Calculated properties

With r2SCAN+rVV10, we obtain for a 2D slab of Bi2Te2S (bilayer, 0° twist, Te atop Te) an E_vac − E_VBM of 5.53 eV.
With HSEsol, we obtain for a 2D slab of InSe a calculated lowest direct band-gap energy E_dir of 2.440 eV.
With HSE, we obtain for a 2D slab of ScSbTe3 (bilayer, 180° twist, Te on top of Sb) (remark: doubtful: the step to a band edge, which was taken from another method's bands, may not hold here) an E_vac − E_VBM of 3.61 eV.
With PBE+D3(BJ), we obtain for a 2D slab of InS (bilayer, 180° twist, S above a hollow site) an E_vac − E_VBM of 6.09 eV.
With DFT-LDA, we obtain for orthorhombic WSiGe (#65) ((1,1) superlattice) a ρ_calc of 11.35 g/cm3, an average nearest-neighbor distance of 2.611 Å, a cell parameter a of 4.579 Å, a unit cell dimension b of 7.950 Å, a cell parameter along the c axis of 4.574 Å and a mean bond length at the Si site for 10-fold coordination of 2.646 Å.
With rev-vdW-DF2, we obtain for a sheet of GeSb2S4 (two layers, parallel, S over a deeper S) (remark: doubtful) a work function Φ of 4.91 eV.
Calculations on a sheet of CrPCl (two layers, turned 180°, P over Cl) with vdW-DF-C09 (remark: doubtful) yield a work function Φ of 6.32 eV.
With GGA-PBEsol, we obtain for Co2PdPtNi4 (P2/m) (2 + 2 superlattice) a net spin moment of 0.85 μ_B/atom.
Calculations on a 2D slab of Pt2STe (bilayer, parallel stacking, S over Te) with PBE+D3(BJ) yield a cell parameter a of 3.773 Å and an average nearest-neighbor distance of 2.469 Å.
With AM05, we obtain for SbNbCS (Imm2) a volume of 17.0 Å³ per atom.
Calculations on a 2D slab of BiSbSe2Te (bilayer, 180° twist, Se on top of Te) with PBE+D3(BJ) yield an interlayer binding energy of the bilayer of 0.390 J/m^2.
Calculations on a 2D slab of CdCl2 (bilayer, one layer rotated by 180°, Cl directly above Cl) with PBE+D3(BJ) yield an electron affinity of 4.17 eV.
Calculations on trigonal Al3PAsSb (#156) with GGA-PBE (remark: doubtful: it includes the strain energy of another functional's geometry) yield an E_form of -0.37 eV per atom.
With rSCAN, we obtain for a 2D slab of WSSe (bilayer, 180° twist, S above a hollow site) (remark: doubtful) an E_vac − E_VBM of 4.56 eV.
With DFT-LDA, we obtain for a 2D slab of MoSe2 (bilayer, 180° twist, Se above a hollow site) an interlayer binding energy of the bilayer of 0.166 J/m^2.
Calculations on orthorhombic Cu2Pt2RuCoTi2 (#47) ((1,1) superlattice) with SevenNet-l3i5 (machine-learned potential) yield a volume of 13.8 Å³ per atom.
With GGA-PBEsol, we obtain for triclinic TiZrSi2N4O2 (#1) ((1,1) superlattice) an effective mass of electrons of 2.54 m_e.
With GGA-PBEsol, we obtain for C15 MgZn2 (Fd-3m) (remark: doubtful: it includes the strain energy of another functional's geometry) an E_form of -0.13 eV per atom. Experiment gives MgZn2 (MgZn2 type (C14), P63/mmc) a formation enthalpy of -32.7 kJ/mol (298 K).
With PBE+D3(BJ), we obtain for a 2D slab of SnSSe a cell parameter a of 3.740 Å, an average nearest-neighbor distance of 2.638 Å and a distance between the outermost atomic planes of 3.081 Å.
With PBE+D3(BJ), we obtain for a sheet of BiSbSeTe2 (two layers, parallel, Te over Te) an interlayer binding energy of the bilayer of 0.243 J/m^2.
With DFT-LDA, we obtain for a 2D slab of TaS2 a work function Φ of 6.24 eV.
With rVV10, we obtain for monoclinic Mo2NbTaS8 (#6) ((2,2) superlattice) an E_form of -1.06 eV per atom.
Calculations on trigonal PdNiCo2Fe2 (#156) ((1,1) superlattice) with EAM (force field) yield a Voigt–Reuss–Hill shear modulus of 51.58 GPa, a Young's modulus (Voigt–Reuss–Hill average) of 139.1 GPa, an elastic stiffness c11 of 248.3 GPa, an elastic stiffness c12 of 115.4 GPa, an elastic stiffness c13 of 92.51 GPa and an elastic stiffness c33 of 282.2 GPa.
With rev-vdW-DF2, we obtain for a sheet of GeSb2Te4 (two layers, turned 180°, Te over Sb) (remark: doubtful) a work function Φ of 4.39 eV.
With revPBE, we obtain for tetragonal GaAlP2 (#115) ((2,2) superlattice) (remark: doubtful) an effective mass of electrons of 0.34 m_e.
With GGA-PBE, we obtain for hexagonal AgCo3 (#194) a ρ_calc of 9.328 g/cm3, an average nearest-neighbor distance of 2.503 Å, a cell parameter a of 5.281 Å, a cell parameter along the c axis of 4.197 Å and a mean bond length at the Ag site for 12-fold coordination of 2.650 Å.
With SevenNet-l3i5 (machine-learned potential), we obtain for Pb2HfZrO6 (P4mm) (2 + 2 superlattice) an E_form of -2.49 eV per atom.
With GGA-PBE, we obtain for triclinic Pd2PtNiSi4 (#2) ((2,2) superlattice) a mean bond length at the Ni site for 10-fold coordination of 2.593 Å.
Calculations on orthorhombic WZrGe2Si2 (#38) with r²SCAN yield a DOS within ~0.4 eV of E_F of 0.326 states/eV per atom.
Calculations on orthorhombic InSc2N3 (#71) with GGA-PBE yield an effective mass of electrons of 0.42 m_e.
Calculations on a sheet of InGaS2 with SCAN (remark: doubtful) yield an electron affinity of 4.12 eV.
Calculations on monoclinic Al8Ni3Co (#12) with MACE-MPA-0 (machine-learned potential) yield a Voigt–Reuss–Hill shear modulus of 48.67 GPa, a Young's modulus (Voigt–Reuss–Hill average) of 126.8 GPa, a maximum zone-centre vibrational frequency of the computational cell of 296.5 cm-1, a Poisson's ratio ν_H in the Hill approximation of 0.302, a polycrystalline longitudinal sound velocity of 6.460 km/s and a S-wave velocity of the polycrystalline material of 3.439 km/s.